Relaxed structures from a DFT study of these cases:
- Fe on Ga's site with added H near the interface of amorphous HfO2 on amorphous InGaZnO4
- Fe on Ga's site near the interface of amorphous HfO2 on amorphous InGaZnO4

They can include metastable forms and reference structures, such as a clean host or a free molecule. Learned potentials proposed many of the starting structures, and made any amorphous part.

A periodic cell (FeGa19HHf40In20O160Zn20, charge +2, net moment 4 μB), relaxed in HSE06:
261
Lattice="11 0 0 0 11 0 0 0 26.3517" pbc="T T T"
O 7.865 1.085 0.079
O 6.006 8.442 0.124
In 1.671 9.365 0.247
O 4.324 5.737 0.399
O 5.159 0.116 0.493
O 3.383 8.315 0.644
Ga 0.832 4.333 0.729
O 10.369 5.614 0.846
In 9.542 2.12 0.907
Zn 5.184 2.043 1.006
O 0.162 7.969 1.153
O 7.64 9.799 1.535
O 7.15 5.429 1.638
Zn 6.908 7.474 1.575
In 4.824 9.577 1.813
In 1.866 1.06 1.916
In 9.664 9.479 1.893
O 0.708 10.302 1.894
O 0.713 2.833 1.99
O 1.801 5.359 2.03
Zn 7.229 0.591 2.123
In 3.571 6.635 2.105
Ga 8.975 5.51 2.16
O 3.612 2.201 2.251
O 8.7 7.417 2.344
O 6.532 2.416 2.408
Ga 0.623 6.788 2.516
O 9.215 3.692 2.581
O 9.181 0.947 2.735
Zn 6.143 4.232 2.821
O 5.267 7.737 2.771
O 3.197 10.486 2.805
Zn 2.978 3.846 2.97
O 1.984 7.83 3.15
O 4.537 4.982 3.52
O 5.83 10.817 3.475
O 10.425 5.921 3.64
Ga 1.68 9.638 3.572
Zn 4.238 0.964 3.715
Zn 8.156 2.491 3.79
In 0.076 3.85 3.772
O 10.157 9.245 3.96
O 1.179 0.569 4.129
In 8.971 7.54 4.538
In 10.141 0.313 4.6
O 1.968 3.966 4.646
O 7.556 5.86 4.572
In 5.66 6.929 4.659
Ga 6.736 10.226 4.939
O 7.086 8.469 5.04
O 6.855 3.108 5.12
O 10.143 2.637 5.154
O 3.603 6.729 5.152
O 8.145 0.431 5.326
O 2.111 9.448 5.431
O 3.746 1.678 5.458
In 3.535 4.73 5.729
Ga 7.204 4.689 5.948
In 2.002 0.557 6.095
Zn 5.486 2.033 6.052
Ga 2.936 8.015 6.21
O 5.536 5.392 6.413
O 9.797 7.465 6.49
O 10.912 10.692 6.533
O 5.932 10.946 6.486
Zn 0.254 8.767 6.77
Ga 10.616 3.033 6.88
O 4.617 8.399 6.964
Ga 7.782 0.882 7.09
O 8.304 4.833 7.433
O 1.679 7.467 7.414
O 0.99 1.9 7.516
O 0.047 4.73 7.451
Ga 9.721 6.042 7.597
Ga 4.761 10.079 7.611
O 6.551 2.175 7.704
O 9.231 2.103 7.757
O 3.134 4.379 7.823
Zn 5.458 6.828 7.763
O 3.051 10.725 7.826
Zn 1.657 5.703 8.202
O 8.417 10.605 8.259
In 10.416 0.406 8.473
Zn 2.202 2.791 8.669
O 7.108 7.232 8.706
In 7.888 3.361 8.946
O 0.502 9.536 8.904
Zn 5.642 1.394 9.295
In 7.613 9.082 9.292
Ga 2.279 9.924 9.327
O 5.596 10.411 9.266
O 4.065 2.478 9.437
O 4.51 6.252 9.393
O 10.193 6.644 9.369
Ga 4.364 4.372 9.531
O 3.642 8.813 9.928
O 6.238 4.383 10.017
O 2.077 5.715 10.143
Ga 10.847 8.286 10.115
O 7.181 1.855 10.351
O 10.082 0.911 10.46
O 1.509 2.854 10.534
O 2.186 0.142 10.649
O 9.033 3.881 10.615
In 6.369 6.508 10.568
Ga 3.154 7.141 10.605
O 9.223 8.98 10.688
Ga 9.613 5.615 10.816
Fe 4.934 9.801 10.967
O 1.377 8.109 11.144
O 6.417 8.74 11.055
In 3.212 1.822 11.313
In 8.328 0.556 11.433
Ga 1.708 4.434 11.443
O 5.084 0.641 11.534
O 3.706 4.08 11.523
Zn 0.539 0.339 11.57
O 8.174 6.37 11.629
Zn 6.881 3.289 11.737
O 10.983 5.059 11.919
O 4.582 6.793 11.937
In 9.928 3.132 12.448
H 4.955 0.576 12.49
O 4.367 9.466 12.558
O 10.919 9.825 12.694
Ga 4.457 5.17 12.793
In 8.802 8.55 12.76
O 8.113 2.128 12.916
Ga 1.013 8.321 13.007
O 0.181 1.624 13.111
O 6.153 4.46 13.096
O 7.976 10.509 13.132
O 3.084 1.079 13.307
O 1.649 3.969 13.361
O 10.448 7.329 13.362
Zn 5.582 8.126 13.351
O 2.017 6.723 13.46
Zn 7.785 5.77 13.607
O 7.318 7.636 13.795
O 9.481 4.546 13.955
Hf 0.314 5.603 14.093
Zn 3.341 10.292 14.214
Zn 10.691 10.927 14.176
Hf 1.823 2.244 14.368
O 4.204 5.481 14.595
O 1.904 8.944 14.646
Hf 7.718 0.982 14.755
O 5.948 2.279 15.12
O 4.684 8.231 15.102
Hf 2.986 7.119 15.235
Hf 5.594 4.226 15.381
O 9.336 0.066 15.483
O 7.277 5.213 15.513
O 1.031 0.376 15.582
O 8.793 2.465 15.765
O 3.282 2.769 15.753
O 0.559 2.893 15.774
O 1.697 5.562 15.824
O 10.254 6.047 15.822
O 6.429 10.877 15.835
O 3.872 10.637 16.043
Hf 9.07 4.433 16.152
Hf 4.761 1.318 16.536
Hf 10.394 1.417 16.734
Hf 5.679 9.144 16.684
Hf 1.163 9.686 16.792
O 2.252 7.849 17.038
O 7.361 8.117 16.967
O 10.681 8.244 17.144
Hf 1.907 3.457 17.346
O 5.41 4.367 17.325
Hf 0.546 6.393 17.399
O 10.807 4.266 17.558
O 4.912 7.462 17.78
O 10.536 10.648 17.824
O 8.216 4.767 17.914
O 5.938 1.546 18.097
Hf 6.641 6.215 18.148
Hf 8.935 8.792 18.142
O 3.507 2.35 18.236
O 1.061 1.915 18.272
O 9.342 1.993 18.349
O 2.303 10.265 18.253
O 2.05 5.196 18.506
O 5.123 9.946 18.535
O 7.961 10.462 18.624
Hf 3.511 8.539 19.009
Hf 5.232 3.289 19.179
O 8.048 7.252 19.212
Hf 9.785 3.828 19.284
O 10.542 6.121 19.26
Hf 2.557 0.872 19.614
Hf 9.607 0.432 19.666
O 5.74 5.408 19.688
O 1.627 7.82 19.657
Hf 6.292 0.267 19.786
O 9.94 8.981 19.955
O 6.825 2.611 20.223
O 4.542 1.308 20.348
Hf 1.332 5.806 20.341
O 0.512 0.22 20.534
O 8.581 4.824 20.491
O 0.415 4.034 20.632
O 4.225 7.66 20.648
O 2.967 9.991 20.572
O 9.69 2.238 20.763
O 4.147 3.868 20.784
Hf 9.211 6.717 20.881
O 8.065 0.223 20.977
Hf 0.745 9.172 21.018
O 2.249 2.03 21.298
O 5.963 9.938 21.458
Hf 4.624 5.768 21.59
O 0.116 7.035 21.703
Hf 7.539 3.623 21.795
Hf 0.369 2.261 21.861
O 2.5 5.962 21.947
O 7.917 7.848 21.892
Hf 4.142 9.268 22.242
Hf 4.105 2.367 22.302
O 6.457 5.263 22.272
Hf 7.866 9.801 22.418
O 2.036 8.719 22.563
O 10.061 9.597 22.55
O 4.011 0.27 22.833
O 8.88 5.568 22.828
O 6.138 2.484 22.906
O 5.036 7.429 23.077
O 4.097 4.317 23.192
O 8.714 2.872 23.27
O 0.581 0.839 23.438
Hf 1.502 6.988 23.419
O 0.391 3.419 23.507
Hf 7.221 6.743 23.56
O 8.485 0.111 24.041
O 7.205 8.782 24.127
O 3.221 2.148 24.284
Hf 9.663 4.428 24.346
Hf 10.38 10.432 24.371
O 0.062 6.049 24.546
O 3.929 9.309 24.482
O 6.094 0.333 24.591
Hf 7.299 2.007 24.578
O 2.918 6.379 24.674
Hf 4.101 0.274 24.864
O 5.856 5.89 24.874
O 0.598 8.655 24.894
Hf 1.171 2.083 24.989
Hf 3.939 4.374 25.154
O 8.49 6.387 25.22
Hf 4.544 7.465 25.279
O 8.178 3.645 25.566
O 5.496 3.11 25.756
Hf 10.149 7.289 25.842
Hf 7.262 10.047 25.8
O 10.787 0.798 25.918
O 10.695 3.33 25.928
O 9.284 9.249 25.898
O 2.206 3.716 26.002
O 2.36 0.413 26.133
Zn 6.769 4.81 26.205

A periodic cell (FeGa19HHf40In20O160Zn20, charge +1, net moment 5 μB), relaxed in HSE06:
261
Lattice="11 0 0 0 11 0 0 0 26.3517" pbc="T T T"
O 7.822 1.048 0.06
O 6.01 8.402 0.113
In 1.688 9.315 0.236
O 4.335 5.721 0.426
O 5.15 0.078 0.463
Ga 0.841 4.336 0.727
O 3.397 8.277 0.664
In 9.473 2.163 0.877
O 10.355 5.601 0.881
Zn 5.206 2.014 1.001
O 0.177 7.968 1.121
O 7.628 9.771 1.521
Zn 6.96 7.507 1.595
O 7.163 5.428 1.695
In 4.815 9.557 1.806
In 1.863 1.036 1.905
In 9.681 9.552 1.861
O 0.726 10.294 1.851
O 0.781 2.859 2.007
O 1.822 5.379 1.977
Zn 7.243 0.582 2.068
O 3.63 2.141 2.198
Ga 8.978 5.511 2.235
In 3.615 6.601 2.196
O 8.77 7.45 2.302
O 6.593 2.413 2.361
Ga 0.634 6.774 2.465
O 9.234 0.881 2.641
O 9.224 3.668 2.636
O 5.331 7.745 2.774
O 3.194 10.437 2.815
Zn 2.916 3.769 2.888
Zn 6.168 4.206 2.889
O 1.97 7.823 3.126
O 5.843 10.835 3.401
O 4.482 4.88 3.452
O 10.451 5.93 3.632
Ga 1.63 9.613 3.568
Zn 4.227 0.927 3.697
Zn 8.137 2.443 3.818
In 0.096 3.856 3.791
O 10.284 9.298 3.919
O 1.229 0.586 4.093
O 7.672 5.983 4.518
In 9.109 7.604 4.508
In 10.197 0.377 4.573
O 1.986 4.011 4.592
In 5.797 7.167 4.722
Ga 6.842 10.368 4.841
O 6.788 3.26 5.033
O 3.694 6.831 4.953
O 7.276 8.636 4.986
O 8.183 0.655 5.223
O 10.238 2.612 5.184
O 3.758 1.684 5.399
O 2.064 9.412 5.438
In 3.644 4.824 5.525
Ga 7.276 4.806 5.875
In 2.037 0.602 6.076
Zn 5.449 2.147 6.062
Ga 3.019 8.007 6.137
O 6.007 0.076 6.341
O 5.655 5.604 6.287
O 9.934 7.498 6.449
O 10.973 10.738 6.473
O 4.76 8.469 6.738
Zn 0.411 8.783 6.717
Ga 10.676 3.014 6.925
Ga 7.768 0.977 7.067
O 0.105 4.732 7.379
O 8.357 4.883 7.373
O 1.842 7.394 7.391
O 3.34 4.454 7.548
Ga 9.805 6.06 7.535
Ga 4.901 10.14 7.467
O 1.037 1.894 7.615
O 6.501 2.238 7.701
Zn 5.58 6.948 7.702
O 3.17 10.723 7.696
O 9.224 2.155 7.753
Zn 1.778 5.552 8.041
O 8.478 10.6 8.07
In 10.431 0.366 8.402
O 7.199 7.262 8.684
O 0.653 9.523 8.803
In 7.838 3.457 8.906
O 5.773 10.404 9.051
Zn 2.103 2.209 9.162
Ga 4.246 4.503 9.235
O 4.54 6.405 9.232
In 7.655 9.151 9.216
Ga 2.416 9.988 9.237
O 10.294 6.616 9.284
Zn 5.545 1.401 9.435
O 3.995 2.657 9.572
O 6.146 4.482 9.99
Ga 10.977 8.261 9.981
O 3.652 8.877 10
O 2.418 5.338 10.058
O 2.264 0.441 10.3
O 7.207 1.958 10.277
O 10.165 0.891 10.36
Ga 3.158 7.087 10.442
O 9.381 8.985 10.53
O 9.064 3.925 10.583
In 6.343 6.605 10.553
Ga 9.663 5.653 10.743
O 1.446 2.7 10.968
O 1.428 7.839 11.039
O 6.615 8.777 11.049
Fe 5.05 9.854 10.958
In 8.399 0.694 11.323
O 5.113 0.653 11.374
Zn 0.713 0.621 11.507
In 3.456 1.842 11.62
Ga 1.745 4.381 11.609
O 8.215 6.404 11.566
Zn 6.809 3.369 11.678
O 4.487 6.795 11.824
O 0.039 5.197 11.881
O 3.54 3.949 12.145
In 8.691 8.424 12.448
In 9.907 3.258 12.478
O 0.474 9.982 12.584
H 4.22 8.416 12.701
O 4.422 9.361 12.845
O 8.015 2.177 12.863
Ga 4.459 5.314 12.883
Ga 1.103 8.316 12.925
O 8.287 10.506 12.958
O 6.188 4.562 13.107
O 10.875 1.581 13.159
O 10.463 7.492 13.327
O 2.807 1.012 13.429
O 2.058 6.784 13.528
O 1.225 3.947 13.563
Zn 7.763 5.827 13.673
O 7.374 7.67 13.775
Zn 10.402 10.737 13.924
O 9.395 4.638 13.968
Zn 6.051 8.931 14.02
Hf 0.26 5.726 14.129
Zn 3.313 10.336 14.339
Hf 1.477 2.141 14.438
Hf 7.593 0.964 14.586
O 4.263 5.525 14.716
O 1.93 8.944 14.857
O 5.793 2.18 15.065
Hf 5.689 4.207 15.306
O 4.7 8.245 15.347
O 6.51 10.414 15.271
O 9.203 0.009 15.372
Hf 3.011 7.146 15.361
O 0.843 0.366 15.621
O 8.528 2.402 15.748
O 7.288 5.25 15.665
O 2.871 2.711 15.84
O 0.176 2.875 15.873
O 1.629 5.643 15.854
O 10.192 6.038 15.872
O 4.036 10.772 16.131
Hf 9.127 4.333 16.177
Hf 4.505 1.595 16.604
Hf 10.142 1.272 16.652
Hf 5.662 9.232 16.845
Hf 1.105 9.66 16.785
O 7.346 8.124 17.019
O 5.215 3.968 17.176
O 2.254 7.83 17.183
O 10.651 8.231 17.163
Hf 1.71 3.41 17.443
Hf 0.516 6.4 17.454
O 10.784 4.335 17.646
O 10.395 10.595 17.836
O 8.227 4.711 17.935
O 4.942 7.47 17.862
O 5.802 1.424 18.072
Hf 6.719 6.248 18.112
Hf 8.918 8.808 18.168
O 2.25 10.275 18.241
O 9.264 1.997 18.333
O 3.381 2.36 18.323
O 0.946 1.898 18.435
O 2.001 5.183 18.565
O 7.861 10.458 18.602
O 5.047 9.892 18.703
Hf 3.446 8.499 19.04
Hf 5.175 3.255 19.184
O 8.03 7.232 19.24
Hf 9.72 3.806 19.311
O 10.489 6.133 19.328
O 5.718 5.303 19.539
Hf 2.467 0.843 19.65
Hf 9.554 0.438 19.67
O 1.557 7.8 19.719
Hf 6.217 0.249 19.833
O 9.884 9.004 19.985
O 6.777 2.535 20.2
O 4.477 1.295 20.382
Hf 1.28 5.79 20.389
O 8.522 4.795 20.526
O 0.441 0.213 20.575
O 2.873 9.955 20.603
O 0.345 4.024 20.679
O 4.166 7.607 20.682
O 9.606 2.227 20.789
O 4.119 3.859 20.803
Hf 9.179 6.677 20.937
O 8.026 0.186 20.979
Hf 0.691 9.158 21.07
O 2.192 2.027 21.332
O 5.919 9.921 21.51
Hf 4.572 5.736 21.609
Hf 7.472 3.559 21.779
O 0.07 7.022 21.765
Hf 0.31 2.244 21.874
O 7.862 7.827 21.891
O 2.456 5.931 21.993
O 6.427 5.239 22.233
Hf 4.046 2.341 22.314
Hf 4.092 9.23 22.266
Hf 7.835 9.777 22.43
O 2.002 8.69 22.602
O 10.035 9.565 22.573
O 3.947 0.23 22.838
O 6.078 2.447 22.891
O 8.859 5.587 22.859
O 5.014 7.39 23.101
O 4.071 4.302 23.211
O 8.619 2.894 23.309
O 0.548 0.823 23.445
O 0.325 3.395 23.522
Hf 1.464 6.968 23.467
Hf 7.179 6.716 23.562
O 8.458 0.081 24.039
O 7.195 8.74 24.134
O 3.195 2.119 24.286
Hf 9.623 4.415 24.379
Hf 10.349 10.417 24.389
O 3.902 9.271 24.501
O 6.065 0.302 24.56
Hf 7.213 2.009 24.61
O 0.023 6.024 24.59
O 2.894 6.352 24.706
Hf 4.068 0.245 24.863
O 5.832 5.827 24.876
O 0.566 8.624 24.899
Hf 1.145 2.066 24.997
Hf 3.948 4.359 25.176
O 8.441 6.327 25.257
Hf 4.528 7.427 25.318
O 5.509 3.056 25.723
O 8.19 3.591 25.662
Hf 7.229 10.022 25.789
O 10.741 0.808 25.916
O 10.698 3.336 25.943
Hf 10.104 7.27 25.878
O 9.261 9.236 25.9
O 2.207 3.695 25.994
O 2.33 0.382 26.111
Zn 6.821 4.856 26.243

A periodic cell (FeGa19HHf40In20O160Zn20, charge +1, net moment 5 μB), relaxed in HSE06:
261
Lattice="11 0 0 0 11 0 0 0 26.3517" pbc="T T T"
O 7.854 1.069 0.072
O 6.009 8.42 0.136
In 1.684 9.339 0.245
O 4.324 5.723 0.415
O 5.157 0.099 0.483
Ga 0.839 4.33 0.729
O 3.39 8.288 0.659
In 9.52 2.136 0.893
O 10.366 5.606 0.852
Zn 5.195 2.032 1.012
O 0.166 7.963 1.147
O 7.638 9.792 1.534
Zn 6.912 7.463 1.6
O 7.144 5.413 1.681
In 4.826 9.561 1.812
In 1.862 1.049 1.905
In 9.669 9.498 1.882
O 0.717 10.291 1.88
O 0.732 2.836 1.991
O 1.802 5.356 2.025
Zn 7.239 0.592 2.102
O 3.614 2.177 2.23
Ga 8.976 5.506 2.174
In 3.593 6.601 2.153
O 8.716 7.422 2.332
O 6.561 2.413 2.388
Ga 0.628 6.782 2.505
O 9.221 3.683 2.59
O 9.209 0.926 2.701
O 5.281 7.733 2.797
O 3.199 10.469 2.8
Zn 6.163 4.209 2.919
Zn 2.961 3.806 2.968
O 1.983 7.822 3.145
O 5.831 10.826 3.439
O 4.503 4.937 3.519
O 10.426 5.923 3.636
Ga 1.672 9.628 3.563
Zn 4.232 0.95 3.706
Zn 8.174 2.466 3.808
In 0.082 3.854 3.769
O 10.19 9.261 3.944
O 1.199 0.585 4.107
In 9.008 7.56 4.532
In 10.168 0.329 4.589
O 1.96 3.972 4.645
O 7.565 5.923 4.588
In 5.689 7.031 4.728
Ga 6.773 10.288 4.897
O 6.815 3.196 5.047
O 7.149 8.542 5.019
O 3.614 6.749 5.103
O 10.152 2.645 5.154
O 8.16 0.53 5.274
O 3.754 1.701 5.429
O 2.105 9.452 5.415
In 3.552 4.749 5.697
Ga 7.21 4.734 5.949
Zn 5.494 2.069 6.033
In 2.019 0.575 6.081
Ga 2.955 8.027 6.182
O 5.95 0.005 6.414
O 5.546 5.447 6.401
O 9.835 7.483 6.476
O 10.936 10.716 6.512
Zn 0.287 8.786 6.777
Ga 10.641 3.052 6.88
O 4.675 8.417 6.865
Ga 7.808 0.915 7.074
O 0.056 4.755 7.438
O 8.317 4.856 7.424
O 1.72 7.47 7.397
O 1.017 1.919 7.511
Ga 9.733 6.07 7.597
Ga 4.812 10.099 7.554
O 9.253 2.125 7.748
O 6.58 2.22 7.666
O 3.151 4.372 7.783
Zn 5.464 6.861 7.778
O 3.084 10.713 7.766
Zn 1.687 5.697 8.176
O 8.461 10.601 8.183
In 10.437 0.422 8.461
Zn 2.242 2.785 8.684
O 7.124 7.262 8.69
O 0.536 9.558 8.88
In 7.906 3.385 8.95
O 5.67 10.428 9.154
Zn 5.681 1.372 9.268
In 7.568 9.144 9.273
Ga 2.328 9.931 9.289
O 4.118 2.495 9.421
O 4.527 6.244 9.376
O 10.204 6.691 9.355
Ga 4.395 4.379 9.54
O 3.647 8.781 9.873
O 6.267 4.395 10.056
O 2.096 5.68 10.118
Ga 10.857 8.34 10.114
O 7.237 1.843 10.311
O 10.126 0.936 10.445
O 2.269 0.174 10.587
O 1.552 2.831 10.555
O 9.12 3.906 10.553
In 6.377 6.56 10.574
Ga 3.13 7.143 10.585
O 9.234 9.047 10.669
Ga 9.646 5.645 10.791
Fe 4.909 9.763 11.021
O 1.377 8.078 11.127
O 6.492 8.723 11.068
In 3.305 1.828 11.33
In 8.379 0.534 11.415
Ga 1.712 4.424 11.444
Zn 0.638 0.451 11.543
O 3.722 4.082 11.528
O 5.159 0.729 11.588
O 8.204 6.382 11.624
Zn 6.783 3.206 11.74
O 10.995 5.095 11.921
O 4.555 6.806 11.915
In 9.88 3.162 12.426
H 5.024 0.542 12.527
O 0.097 9.919 12.644
In 8.67 8.474 12.671
Ga 4.456 5.198 12.788
O 4.304 9.516 12.754
O 8.08 2.117 12.895
Ga 1.022 8.36 12.999
O 0.129 1.675 13.12
O 6.133 4.438 13.102
O 8.032 10.489 13.12
O 3.007 1.12 13.309
O 10.417 7.403 13.344
O 1.635 4.015 13.371
Zn 5.513 8.199 13.421
O 1.994 6.763 13.463
Zn 7.731 5.734 13.602
O 7.229 7.586 13.785
O 9.455 4.565 13.942
Hf 0.28 5.66 14.069
Zn 10.659 10.914 14.138
Zn 3.319 10.315 14.219
Hf 1.777 2.284 14.353
O 4.176 5.472 14.589
Hf 7.697 0.962 14.735
O 1.862 8.925 14.741
O 5.919 2.269 15.118
O 4.696 8.148 15.238
Hf 2.96 7.125 15.255
Hf 5.559 4.217 15.383
O 9.314 0.045 15.466
O 7.256 5.181 15.525
O 0.985 0.364 15.596
O 8.769 2.445 15.751
O 3.248 2.77 15.769
O 0.524 2.878 15.802
O 1.664 5.577 15.816
O 10.224 6.045 15.82
O 6.412 10.859 15.825
Hf 9.059 4.416 16.142
O 3.842 10.636 16.065
Hf 4.73 1.313 16.535
Hf 10.364 1.38 16.715
Hf 5.683 9.138 16.722
Hf 1.163 9.665 16.782
O 7.367 8.108 16.977
O 2.264 7.824 17.095
O 10.681 8.229 17.153
O 5.388 4.355 17.335
Hf 1.88 3.43 17.361
Hf 0.531 6.376 17.4
O 10.799 4.274 17.565
O 10.499 10.626 17.834
O 8.217 4.747 17.917
O 4.941 7.458 17.873
O 5.916 1.529 18.1
Hf 8.935 8.783 18.149
O 3.489 2.33 18.248
Hf 6.63 6.202 18.166
O 1.043 1.897 18.302
O 9.331 1.99 18.344
O 2.283 10.249 18.269
O 2.039 5.179 18.514
O 5.101 9.944 18.567
O 7.942 10.447 18.634
Hf 3.494 8.526 19.025
Hf 5.215 3.273 19.181
O 8.041 7.238 19.221
Hf 9.766 3.826 19.279
O 10.534 6.11 19.274
Hf 2.538 0.854 19.617
Hf 9.59 0.434 19.661
O 5.739 5.38 19.708
O 1.617 7.804 19.689
Hf 6.274 0.256 19.794
O 9.929 8.943 19.973
O 6.811 2.592 20.223
Hf 1.323 5.79 20.347
O 4.528 1.296 20.36
O 0.485 0.21 20.545
O 8.57 4.819 20.502
O 0.403 4.018 20.636
O 2.944 9.977 20.592
O 4.208 7.647 20.678
O 9.661 2.237 20.77
O 4.13 3.853 20.79
Hf 9.206 6.714 20.887
O 8.056 0.208 20.983
Hf 0.733 9.159 21.033
O 2.233 2.013 21.306
O 5.952 9.926 21.475
Hf 4.617 5.75 21.599
O 0.108 7.016 21.723
Hf 7.53 3.605 21.792
Hf 0.352 2.251 21.858
O 7.902 7.835 21.901
O 2.49 5.939 21.958
Hf 4.09 2.349 22.303
O 6.45 5.242 22.285
Hf 4.131 9.245 22.253
Hf 7.856 9.789 22.425
O 2.027 8.701 22.58
O 10.054 9.578 22.562
O 3.995 0.25 22.839
O 8.875 5.564 22.841
O 6.123 2.467 22.902
O 5.036 7.408 23.096
O 4.092 4.302 23.2
O 8.687 2.873 23.29
O 0.57 0.828 23.439
Hf 1.495 6.968 23.426
O 0.372 3.406 23.507
Hf 7.212 6.726 23.569
O 8.478 0.096 24.043
O 7.201 8.765 24.137
O 3.214 2.133 24.286
Hf 9.649 4.423 24.359
Hf 10.372 10.423 24.377
O 3.923 9.29 24.497
O 6.087 0.318 24.583
Hf 7.272 2.005 24.588
O 0.056 6.036 24.56
O 2.916 6.361 24.684
Hf 4.093 0.259 24.867
O 5.854 5.864 24.892
O 0.591 8.643 24.899
Hf 1.162 2.075 24.986
Hf 3.943 4.363 25.16
O 8.483 6.366 25.233
Hf 4.541 7.443 25.3
O 8.181 3.627 25.604
O 5.503 3.087 25.748
Hf 7.252 10.034 25.8
O 10.774 0.801 25.917
O 10.7 3.33 25.93
Hf 10.141 7.28 25.852
O 9.279 9.242 25.903
O 2.208 3.706 25.998
O 2.35 0.395 26.126
Zn 6.768 4.8 26.245
